Simulation summary

r2SCAN+rVV10 with HSE06 band edges gives monoclinic PrCuS2(001)/tetragonal CuInS2(101) (remark: 4f levels left out) a valence-band offset (PrCuS2 minus CuInS2) of -0.0131 eV and a conduction-band offset (PrCuS2 minus CuInS2) of 0.856 eV.

r2SCAN+rVV10 gives cubic Ag(111) on a tetragonal Tb2O2Te(103) substrate a shortest interfacial contact distance of 2.36 Å and an interface dipole Δ of 0.952 eV.

r2SCAN+rVV10 with HSE06 band edges predicts that orthorhombic MoO3(100)/cubic InAs(110), coincidence cell 2 has a valence-band offset (MoO3 minus InAs) of -2.42 eV and a conduction-band offset (MoO3 minus InAs) of 0.494 eV.

r2SCAN+rVV10 predicts that Pnnm FeSe2(010) on Pnma Sn2S3(001) has a work of separation (WoS) of 0.328 J/m², a shortest interfacial contact distance of 2.45 Å and an interface dipole Δ of 0.343 eV.